{"formula": "Ta at the Σ9 (114)[1-10] symmetric tilt boundary in face-centred cubic Ir", "case": "substituting for Ir, 3.19 solute atoms per nm²", "xc": "r2SCAN + Landauer transport", "remark": "this method missed its lab check on pure metals' clean boundaries; a lower structure may exist; may not be converged", "solute contribution to the specific grain boundary resistance [fΩ m²]": 0.164, "specific resistance [fΩ m²]": 0.714, "average probability of electron reflection [%]": 59.4, "Landauer–Büttiker conductance per unit area [×10¹⁵ S/m²]": 0.8321}